[harmonic transition-state theory on RPBE//rev-vdW-DF2] elementary step Al(CH3)* → Al* + CH3* on the (0001) surface of ruthenium: decadic logarithm of the forward rate coefficient in s⁻¹ at 200 °C = -1.0, decadic logarithm of the forward rate coefficient in s⁻¹ at 300 °C = 1.2, decadic logarithm of the forward rate coefficient in s⁻¹ at 400 °C = 2.7, log10 of the site-normalized backward rate constant in s⁻¹ at unit coverages, 300 °C = 8.6
[HSE06-D3(BJ)//r²SCAN+rVV10] hydroxylated monoclinic HfO2(-111), with 2.3 terminal OH and 2.3 bridging OH per nm², 1.31 nm² cell: vacuum-aligned highest occupied level of the slab = -7.74 eV, slab CBM vs. vacuum = -1.76 eV